First-principles data

According to DFT-PBEsol, rhombohedral Ca₂O₆ScTa in R3, #146 has a net moment of 0.00 μB per atom.
According to DFT (r2SCAN), orthorhombic MoO₃ in Ama2, #40 has a net moment of 0.00 μB per atom.
According to r2SCAN+rVV10, Bi2Te in P-3m1 has a net moment of 0.00 μB per atom.
At the r2SCAN+rVV10 level, In2Po in P-3m1 shows a net moment of 0.00 μB per atom.
According to r2SCAN+rVV10, rhombohedral HgPt₂Te₂ in R3̄m, #166 has a net moment of 0.00 μB per atom.
According to DFT (r2SCAN), tetragonal Ag₂Cl₄Pd in P4/mmm, #123 has a net moment of 0.00 μB per atom.
According to DFT (r2SCAN), tetragonal N₂PtZr₂ in I4/mmm, #139 has a net moment of 0.00 μB per atom.
At the DFT (r2SCAN) level, orthorhombic Ba₂PdSn in Amm2, #38 shows a net moment of 0.00 μB per atom.
At the DFT (r2SCAN) level, monoclinic CaF₄OTi in P2₁/c, #14 shows a net moment of 0.00 μB per atom.
At the r2SCAN+D3 level, CaGa2Br4 in Cmmm shows a net moment of 0.00 μB per atom.
According to DFT (r2SCAN), hexagonal B₂Rh₆Sn₅ in P6̄2m, #189 has a net moment of 0.00 μB per atom.
At the PBE0 level, CsWO2(AsO4) in Fddd shows a net moment of 0.00 μB per atom.
According to r2SCAN+rVV10, orthorhombic GeHg₂O₄ in Fddd, #70 has a net moment of 0.00 μB per atom.
At the r2SCAN+rVV10 level, trigonal Ag₂CaTe₂ in P3̄m1, #164 shows a net moment of 0.00 μB per atom.
At the r2SCAN+rVV10 level, monoclinic FeRbS₂ in C2/c, #15 shows a net moment of 0.00 μB per atom.
According to DFT (r2SCAN), monoclinic Ca₂GaPd₂ in C2/c, #15 has a net moment of 0.00 μB per atom.
At the r2SCAN+rVV10 level, trigonal AuCs₂Pt in P3̄m1, #164 shows a net moment of 0.00 μB per atom.
According to DFT (r2SCAN), tetragonal CoDyIn₅ in P4/mmm, #123 (remark: 4f moments left out) has a net moment of 0.00 μB per atom.
According to DFT (r2SCAN), triclinic BiBrCl₅Li₃ in P1, #1 has a net moment of 0.00 μB per atom.
At the DFT (r2SCAN) level, cubic H₄Li₃Pd in Pm3̄m, #221 shows a net moment of 0.00 μB per atom.
According to DFT (r2SCAN), Sr3CaF8 in Pm-3m has a net moment of 0.00 μB per atom.
According to r2SCAN+rVV10, monoclinic Be₂P₂S₆ in C2/m, #12 has a net moment of 0.00 μB per atom.
According to hybrid DFT (HSE06), GeSeS in Cc has a net moment of 0.00 μB per atom.
According to r2SCAN+rVV10, RbBiHgSe3 in Cmcm has a net moment of 0.00 μB per atom.
According to DFT (r2SCAN), E-phase NiSiTi has a net moment of 0.00 μB per atom.
According to rev-vdW-DF2, hexagonal LiNbO₂ in P6₃/mmc, #194 has a net moment of 0.00 μB per atom.
According to DFT (r2SCAN), rhombohedral LiS₂Zr in R3̄m, #166 has a net moment of 0.00 μB per atom.
According to DFT (r2SCAN), monoclinic NbO₆SbTi in C2, #5 has a net moment of 0.00 μB per atom.
At the DFT-PBEsol level, double perovskite Ba₂DyO₆Sb (remark: 4f moments left out) shows a net moment of 0.00 μB per atom.
At the r2SCAN+rVV10 level, tetragonal FNZn₂ in I4̄2d, #122 shows a net moment of 0.00 μB per atom.
According to r2SCAN+rVV10, monoclinic CaNbO₆V in Cm, #8 has a net moment of 0.00 μB per atom.
At the r2SCAN+D4 level, Sb2OSeS in C2/m shows a net moment of 0.00 μB per atom.